HSE06 on r2SCAN geometries gives an O atom (bonded to 2 In and 2 Ga; 3.41 Å from the defect) at an O vacancy (charge 0; the missing O was bonded to 3 In and 1 Zn; nearest metals In at 1.5 Å, In at 2.0 Å, In at 2.4 Å, Zn at 2.5 Å and Zn at 3.1 Å) in a-InGaZnO4 (remark: such values missed their lab check; a learned potential made the glass) a C_Q (e²qQ/h) of ¹⁷O of 2.57 MHz.